Calculated properties

1. LaTiAl4 [P6/mmm], (11-20) surface, 6.7 Å film: DFT-r2SCAN density of states within about 0.2 eV of the Fermi level 0.620 states/eV per atom
2. NiAl3 [C2/m]: PET-OMat-S (machine-learned potential) formation energy -0.24 eV per atom [experiment: NiAl3 (ε, Pnma): formation enthalpy = -0.394 eV/atom (298 K)]
3. HfO8Zr3 [Immm], (001) slab, 6.9 Å slab: DFT-HSE06 electron affinity 3.17 eV
4. Hf2S6Ti [C2/m], 2D sheet, 2 ML: DFT-PBE electron affinity 5.70 eV
5. Sb2SeTe2 [R-3m], 2D sheet, 3 ML: r2SCAN+D4 (remark: doubtful) electron affinity 4.08 eV
6. C6Ti5W [P-1], B-for-C substitution (next to 4 Ti and 2 W), 1 in every 18 substituted: DFT-PBE density of states within about 0.4 eV of the Fermi level 0.265 states/eV per atom
7. CoO3Sn [R3c]: rigid-ion Morse (force field) (remark: not the ground state) shear modulus (Hill average) 95.63 GPa, Young's modulus (Hill average) 242.5 GPa, elastic constant C11 298.9 GPa, elastic constant C12 107.5 GPa, elastic constant C13 115.7 GPa, elastic constant C33 293.4 GPa
8. TiGeSi [Fdd2]: DFT-r2SCAN density of states within about 0.4 eV of the Fermi level 0.345 states/eV per atom
9. HfO8TiZr2 [I-42m], neutral Ti-on-Zr antisite defect, 24-atom supercell: DFT-r2SCAN mean outward shift of the defect site's first shell of neighbours -0.175 Å, largest shift of a host atom 0.229 Å
10. Co2Pd [Immm]: MEAM (force field) volume 12.5 Å³ per atom
11. alpha-quartz BeF2 [P3121], (0001) slab, 7.0 Å slab: PW91 theoretical smallest direct gap 7.282 eV
12. MoS2Se2W [P-6m2], neutral Se-on-Mo antisite defect, 24-atom supercell: rev-vdW-DF2 mean outward shift of the defect site's first shell of neighbours 0.150 Å, largest shift of a host atom 0.229 Å